Computed values

- Mg14MnGa (P-6m2, No. 187), Mn_{Mg}^0 defect (next to 2 Ga and 10 Mg), 48-atom cell: PBEsol+DMFT long-time d-shell moment in the paramagnet (maximum over sites) 3.443 μ_B, instantaneous d-shell moment (maximum over sites) 3.552 μ_B
- TiPdAu2(001) surface (Pmmn, No. 59), 9.9 Å film: PBEsol work function 4.85 eV
- Sc2AsTe (C2/m, No. 12): HSE06 DOS near E_F (about ±0.4 eV) 0.367 states/eV per atom
- KCuS(001) surface (Pnma, No. 62), 15.5 Å film: HISS ionization potential (IP) 4.88 eV
- Au3In3Sb (R-3): r2SCAN E_f -0.12 eV/atom
- Pt3In2 (P63/mmc, No. 194), Cd_{In} defect (site 2 of 3), 1 in 16: r²SCAN+SOC DOS near E_F (about ±0.4 eV) 0.304 states/eV per atom
- CoNbGe2 (P4/nmm, No. 129), Ge_{i}^0 defect, 32-atom cell: HSE06 DOS near E_F (about ±0.4 eV) 0.368 states/eV per atom
- La5Se4S (I4/mmm), (110) surface, 9.0 Å film: r2SCAN theoretical band gap E_g 0.00 eV
- CaIn2Ir4Sn4, (001)-cut slab, about 14 Å thick (on the ordered crystal's own axes), with Ge for the outermost Sn: HSE06 theoretical band gap E_g 0.00 eV
- Mg2RhSn (P63/mmc, No. 194), Au_{Rh} defect, 1 in 8: r²SCAN+rVV10 ΔE_sub 0.26 eV
- HfNi4Al3 (R-3m): PBEsol DOS near E_F (about ±0.4 eV) 0.520 states/eV per atom
- TaVMo2O11 (R3m): rev-vdW-DF2 theoretical band gap E_g 1.30 eV
- Sr2Pd4GeBi3 (P-4m2, No. 115), Pd_{Bi}^0 defect (5-fold site), 30-atom cell: r2SCAN DOS near E_F (about ±0.4 eV) 0.515 states/eV per atom
- VSnS4(001) surface (P21/c, No. 14), 9.3 Å film: HSE12 largest local magnetic moment (spin contribution) 1.808 μ_B
- MnPtSe4 (C2/m, No. 12), manganese-site vanadium, 1 in 6: r2SCAN (remark: not the ground state; doubtful: it includes the strain energy of another functional's geometry) ΔE_sub -0.21 eV
- Ta6Al7 (R-3m), (10-11) surface, 4.4 Å film: PET-OMat-S (machine-learned potential) E_surf 1.97 J/m^2
- Rb2Ag2SeTe (P-6m2), Cu substituting for Ag (next to 3 Te), 1 in 8: HSE06 (remark: doubtful: it includes the strain energy of another functional's geometry) ΔE_sub -0.03 eV
- Ti2Nb4Co7 (R3m): r²SCAN+rVV10 DOS near E_F (about ±0.4 eV) 1.064 states/eV per atom, degree of spin polarisation around E_F -5.05 %, largest local magnetic moment (spin contribution) 1.821 μ_B
- Y3Sn4 (Cmcm, No. 63): SG4 E_f -0.81 eV/atom
- AgSbO2 (P21/m, No. 11): PBEsol ρ 6.401 g/cm3, average nearest-neighbor distance 2.037 Å, a 5.796 Å, b lattice parameter 4.129 Å, cell length c 6.346 Å, lattice parameter β (conventional cell) 116.6 deg
- ordered In0.5Al0.5Se(010) surface (C2/c, No. 15), 12.1 Å film: HISS theoretical band gap E_g 0.98 eV
- Cu2SnCl6 (R3, No. 146): r²SCAN+D3(BJ) E_f -0.93 eV/atom
- Ga5AlN5As (P3): HSE06 E_f -0.52 eV/atom
- silver orthotellurate(11-20) surface (R-3, No. 148), 5.1 Å film: HSE03 theoretical minimum direct energy gap 0.981 eV
- Cu3BiS4 (I-42m): vdW-DF3-opt1 DOS near E_F (about ±0.4 eV) 0.593 states/eV per atom
- Y3AsS2(100) surface (Immm, No. 71), 3.9 Å film: r2SCAN theoretical band gap E_g 0.00 eV
- Sb6Se2Te7 (Cm), sheet, 1 layer: HSE06+D3 cleaving energy 0.25 J/m^2
- Al2Se5 (C2/m, No. 12), 2D form, 4 layers: rVV10 theoretical minimum direct energy gap 1.372 eV
- sphalerite zinc telluride, Rh_{Zn} defect, 1 in 16: HSE03 (remark: doubtful) theoretical largest eigenvalue gap in the neighborhood of the Fermi level 0.984 eV [measured: undoped ZnTe (cubic, F-43m): band gap 2.2 eV (298 K)]
- Ca3SeC3(11-20) surface (P-6m2, No. 187), 6.1 Å film: PBEsol E_vac − E_CBM 2.91 eV
- Ba2Zn4Ga3Ge (C222, No. 21), Hg_{Ga} defect (5-fold site), 1 in 9: PBEsol DOS near E_F (about ±0.4 eV) 0.450 states/eV per atom
- FrZnAs (P63/mmc, No. 194), In_{Zn} defect, 1 in 8: r2SCAN (remark: doubtful) total magnetic moment per cell 0.111 μ_B, largest local magnetic moment (spin contribution) 0.014 μ_B